low-density amorphous InGaZnO4 (5.24 g/cm³) containing one interstitial O2 molecule, void-adjacent site where it sits as triplet O2 in charge state 0, neither O bonded to a metal, E_F at the CBM, relative to O2 gas; r²SCAN (remark: a learned potential made the glass; not checked against measurements, and a related check on crystals missed; without dispersion; one site in one model); E_f (q = 0): -0.16 eV
CCCCO on Ru(10-11); RPBE//rev-vdW-DF2 (remark: the same calculation in rev-vdW-DF2 missed its lab check); E_form (ref. CH4(g), H2O(g), H2(g)): 6.57 eV
Mo(CH3NCH2)(N(CH3)2)* on Mo(110); r2SCAN+rVV10//rev-vdW-DF2 (remark: the same calculation in rev-vdW-DF2 missed its lab check); energy of formation from Mo(s), CH4(g), NH3(g) and H2(g): 2.00 eV